{"formula": "second transition state (TS2) in the mechanism by which NH3 cleaves the Ga–N bond of Ga(OH)2(H2O)-NHGa(OH)2(H2O) (a cluster representing GaN) in water", "case": "3 further explicit waters, etchant at 1 mol/L, a path on which the metal first binds the new group; at this point: Ga-N breaks", "xc": "B3LYP-D4/C-PCM", "internuclear distance of the scissile Ga–N bond to the leaving group [Å]": 3.035, "imaginary frequency magnitude [cm^-1]": 108}
{"formula": "rutile TiO2 with 1 Si for Ti in 8 formula units", "case": "(110) film clamped to the lattice of IrO2, space group Cm", "xc": "DD-PBE0 on r2SCAN+rVV10 geometries", "remark": "not checked against measurements; for one orientation of the dopants", "calculated Eg [eV]": 3.4}
{"formula": "the gas-phase dissociative ionization e⁻ + tBu-amd → (CH3)2CNC(CH3)NC(CH3)3⁺ + CH3 + 2 e⁻", "case": "parent molecule: the neutral radical of the N,N'-di-tert-butylacetamidinato ligand", "xc": "PBE0-D3(BJ)//ωB97X-D3(BJ)", "remark": "not checked against measurements", "thermochemical threshold at 0 K [eV]": 8.23}
{"formula": "Cl adatom on clean Co(0001)", "case": "surface coverage 1.19 /nm²", "xc": "vdW-DF2", "remark": "the same calculation in r2SCAN+rVV10 missed its lab check", "adsorption energy, negative when adsorption is favourable [eV]": -3.19, "adsorption energy with respect to 1/2 Cl2(g) [eV]": -2.05}
{"formula": "bare ruthenium(0001)", "case": "H2 adsorbed on a full inhibitor layer of 3-hexyne (bound by hexyne → C6H9* + ½ H2; 3.2 per nm²), supercell area of 1.57 nm²", "xc": "rev-vdW-DF2//r2SCAN+rVV10", "remark": "r2SCAN+rVV10 missed its lab check on layers' densities and losses", "adsorption energy of the intact molecule, negative when bound [eV]": -0.06}
{"formula": "amorphous indium-gallium oxide (3:1 In:Ga)", "case": "Ga atom (bonded to 4 O at 1.81 to 1.88 Å), non-defective cell, melt-quench realization 3", "xc": "HSE06 on r2SCAN geometries", "remark": "such values missed their lab check; a learned potential made the glass", "⁷¹Ga NMR quadrupolar coupling parameter C_Q [MHz]": 20.7}
{"formula": "amorphous In-Ga-Zn oxide (In:Ga:Zn = 2:1:2)", "case": "Zn atom (with a share of the trapped electrons; neighbours O at 2.02, 2.07 and 2.08 Å; nearest metal Zn at 2.51 Å; 1.6 Å from the defect) at an O vacancy (charge 0; the missing O was bonded to 2 In and 2 Zn; nearest metals Zn at 1.6 Å, Zn at 1.7 Å, In at 1.9 Å, In at 2.6 Å and Ga at 3.4 Å)", "xc": "LAK ΔSCF on r2SCAN geometries", "remark": "not checked against measurements; a learned potential made the glass", "Zn 2p BE shift vs. mean Zn BE of the defect-free film [eV]": 0.20}
{"formula": "β-Si3N4(0001) slab terminated by 6.0 NH2 and 6.0 NH per square nanometer of surface", "case": "surface N atom (bonded to 2 H and Si, and to Hf of the adsorbate; 0.2 Å above the adsorbate-free surface's top heavy atom) beside the adsorbed product of the step N-H* + Hf(NEtMe)4 → N-Hf(NEtMe)3* + HNEtMe, at a coverage of 0.67/nm²", "xc": "r2SCAN ΔSCF on r2SCAN+rVV10 geometries", "remark": "its lab check passed, but had no case like this; the product may have lower forms", "N 1s XPS binding energy referred to the vacuum level of the surface before adsorption and calibrated to a single measured peak [eV]": 402.58, "EB(N 1s) − EB(substrate N 1s) [eV]": 2.16, "initial-state term of ΔEB(N 1s) relative to the substrate line [eV]": 1.48, "ΔBE_final(N 1s) vs. substrate peak [eV]": 0.68}
{"formula": "monoclinic HfO2", "sg": "P21/c", "case": "interstitial Hf, in its lowest form at each charge", "xc": "HSEsol", "remark": "the supercell may bias an open shell's anisotropy; not checked against measurements", "change in formation energy per unit tensile biaxial strain in the (001) plane for charge state +3 with the Fermi level at the valence band maximum [meV/%]": -222, "strain derivative of the defect formation energy under uniaxial tension along [100], charge state +3, Fermi level at the VBM [meV/%]": -12}
{"formula": "gallium arsenide (GaAs)", "sg": "F-43m", "case": "constant hydrostatic P = 8 GPa, tension ∥ [111], other σij relaxed, σ and ε referenced to the state under P alone", "xc": "r²SCAN", "ε_trans (⊥ load, ⊥ [1-10]) at ε_axial = +25% [%]": -2.8}
{"formula": "Cu(iPr-amd) adsorbed on Al-terminated θ-CuAl2(001) precovered with 21.9 Cu per nm²", "case": "1.83 nm² cell, iPr-amd: N,N'-diisopropylacetamidinate", "xc": "optB88-vdW//rev-vdW-DF2", "remark": "the same calculation in rev-vdW-DF2 missed its lab check on clean surfaces; the surface itself rearranges; the layer rearranges into a lower form than its reference; the layer is metastable", "surface binding energy of the adsorbate, Eb (negative if bound) [eV]": -4.53, "change in adsorption energy relative to the clean surface (positive = weaker binding) [eV]": -0.10}
{"formula": "a-In–Ga–Zn–O with cation ratio In:Ga:Zn = 3:1:1", "case": "In atom (bonded to 6 O; to 7 O without the defect; 2.66 Å from the defect) at an O vacancy (charge +2; the missing O was bonded to 2 In, 1 Ga and 1 Zn; nearest metals Zn at 2.1 Å, In at 2.4 Å, Ga at 2.5 Å, In at 2.7 Å and Zn at 3.3 Å)", "xc": "r²SCAN", "remark": "such values missed their lab check, which had only other elements; a learned potential made the glass; includes a lasting rearrangement of the glass", "¹¹⁵In quadrupolar coupling constant C_Q [MHz]": -376, "quadrupole asymmetry parameter η": 0.39}
{"formula": "an O vacancy holding one H in amorphous InGaZnO4 of low density (4.75 g/cm³)", "case": "charge +1, with H bonded to Zn at 1.65 Å, Zn at 1.68 Å, and 2.56 Å from the nearest O", "xc": "r²SCAN", "remark": "a learned potential made the glass; this method's wavenumbers just missed their lab check", "maximum harmonic vibrational wavenumber of H [cm^-1]": 1767, "Bader charge on H [e]": -0.46}
{"formula": "(2×1)-reconstructed Si0.5Ge0.5(100) surface with each dimer atom capped by a single H", "case": "band of the rock of CH3 bonded to Si (mixed with the antisymmetric Si-C stretch of CH3 bonded to Si; the 3rd highest in wavenumber of 3 such; 3 modes per cell) at the reacting site after the step Si-H* + SiMe3(NMe2) → Si-SiMe3* + HNMe2, simulation cell of 1.2 nm²", "xc": "GGA-PBEsol", "remark": "not checked against measurements; one random arrangement of the alloy; the product may have lower forms", "IIR per cell (E ⊥ surface) [km/mol]": 0.2}
{"formula": "polar Pca2₁ ZrO2 with cation-site fractions of 3.12% In and 3.12% Ta", "case": "fully relaxed, one Zr30InTaO64 special quasirandom structure (SQS), single-domain, x_1 along the long axis and x_3 along P, with P referenced to fluorite", "xc": "GGA-PBEsol", "remark": "not checked against measurements", "elastic constant C11 [GPa]": 356, "elastic constant C22 [GPa]": 372, "elastic constant C33 [GPa]": 360, "elastic constant C23 [GPa]": 125, "elastic constant C13 [GPa]": 109, "elastic constant C12 [GPa]": 142}
{"formula": "the gas-phase dissociative electron attachment e⁻ + SiF3(OH) → SiF2(OH)⁻ + F", "xc": "CCSD(T)//ωB97X-D3(BJ)", "remark": "not checked against measurements", "thermochemical threshold at 0 K [eV]": 5.07}
{"formula": "thermal ALD cycle IrCl(CO)3 → purge → AlH(CH3)2 → purge for IrAl on the Al/Ir-terminated (110) surface of IrAl", "case": "doses: 10 Pa for 2 s then 100 Pa for 10 s, with 5 s purges", "xc": "a mean-field microkinetic model on RPBE//rev-vdW-DF2 (worse than guessing on published processes)", "remark": "this model missed its lab check; growth from the precursor alone may be false; the model has no sink for the precursor's carbon, so any that stays limits growth; saturation is unsure, as dense layers rebuild the surface; unlimited, CVD-like growth from an endless supply of gas, off the film's composition, with solid C favoured", "net Al loading per cycle at T = 400 °C [atoms/nm²]": 0.51, "net Ir loading per cycle at T = 400 °C [atoms/nm²]": 22}
{"formula": "Ca-substituted wurtzite Al0.67Sc0.33N, 6.25% on cation sites, with 2.08% of N sites vacant to compensate", "case": "zero pressure, one Al29Sc16Ca3N47 SQS", "xc": "LDA", "static k value perpendicular to the c-axis at fixed strain": 10.56, "static relative permittivity εr along c at constant strain": 14.72}
{"formula": "neutral B atom interacting with a neutral Ni atom in vacuum", "case": "most stable electronic state found", "xc": "scalar-relativistic r2SCAN", "highest occupied molecular orbital energy at a separation of 0.1 Å [eV]": -5.67, "highest occupied molecular orbital energy at a separation of 0.125 Å [eV]": -5.59, "highest occupied molecular orbital energy at a separation of 0.15 Å [eV]": -5.49, "highest occupied molecular orbital energy at a separation of 0.2 Å [eV]": -5.22, "highest occupied molecular orbital energy at a separation of 0.25 Å [eV]": -5.03, "highest occupied molecular orbital energy at a separation of 0.3 Å [eV]": -4.95}
{"formula": "polar orthorhombic (Pca21) ZrO2 with Ca on 3.12% of the cation sites, compensating vacancies on 1.56% of the O sites and uncompensated vacancies on 1.56% of the O sites", "case": "stress-free, one quasi-random Zr31CaO62 cell, uniform polarization reversal with oxygen crossing the cation planes, through Pbcm", "xc": "GGA-PBEsol", "remark": "the same calculation in r2SCAN+rVV10 missed its lab check; real films switch at far lower fields", "forward intrinsic coercive field (maximum-slope estimate from the switching path) [MV/cm]": 14.2, "intrinsic coercive field from max. dE/dP along the path, backward switching [MV/cm]": 14.1}
{"formula": "m-zirconia", "case": "substitutional Os impurity at the Zr site, net magnetization 2 μB (q = +2), 3 μB (q = +1)", "xc": "HSE", "remark": "a lower electronic state was found; the host also self-traps holes; such energies were too low in their lab check", "vertical luminescence energy for valence-band hole capture, initial defect charge +1 [eV]": 0.19, "vertical valence-band-to-defect transition energy, initial charge +2 [eV]": 3.16}
{"formula": "bare W(100) slab", "case": "one impact of a neutral 25 eV He atom, incident along the normal, on a line that passes 0.19 Å from W 1.5 Å below the top and 0.21 Å from W 4.7 Å below the top, slab at 0 K, at the moment of the greatest force on the projectile", "xc": "r2SCAN+rVV10 on r2SCAN geometries", "remark": "not checked against measurements; one trajectory, not a mean", "potential energy with respect to the substrate at rest and the projectile at infinite separation [eV]": 23.36}
{"formula": "amorphous In-Ga-Zn oxide (In:Ga:Zn = 1:1:4)", "case": "O atom (bonded to 4 Zn at 1.94 to 2.08 Å), defect-free, quenched sample 4", "xc": "r²SCAN", "remark": "such values missed their lab check; a learned potential made the glass; the sign means little, as η is near 1", "¹⁷O quadrupolar coupling constant C_Q [MHz]": 3.38, "quadrupole asymmetry parameter η": 0.94}
{"formula": "CF4 adsorption on AlN(0001) covered by NH2 on 0.75 and NH3 on 0.25 of the top Al atoms", "case": "molecular adsorption, coverage 1.00 nm⁻²", "xc": "r2SCAN+rVV10", "remark": "the slab has an unscreened polarization field", "adsorption-induced deformation energy of the surface [eV]": 0.00, "energy cost of distorting the adsorbate from its free geometry to its adsorbed geometry [eV]": 0.00, "adsorbate-surface interaction energy relative to the deformed fragments [eV]": -0.22, "adsorption energy contribution from nonlocal vdW correlation [eV]": -0.14, "adsorption ΔZPE [eV]": 0.01, "highest adsorbate harmonic frequency [cm^-1]": 1236}